First-principles data

At the HSE06 level, Ni5Pt3Pd6Al2 in C2 shows an electron spin polarization in an energy window around E_F of -18.06 % and a maximum site-projected spin moment of 1.009 μB.
At the SCAN+rVV10 level, DyAgSn in P6_3mc shows an electron spin polarization in an energy window around E_F of -91.36 % and a maximum site-projected spin moment of 4.781 μB.
According to r²SCAN, Mn4Co4SiGe3 in Pm has an electron spin polarization in an energy window around E_F of 12.72 %, a maximum site-projected spin moment of 3.563 μB and an enthalpy of mixing ΔH_mix from the Pnma end members MnCoSi and MnCoGe of 0.775 meV per atom.
According to PBEsol, substitutional Nb on the Fe site (Nb_Fe) in full-Heusler Co2FeSi (substitution level 1/8) (remark: doubtful) has an electron spin polarization in an energy window around E_F of -58.61 %.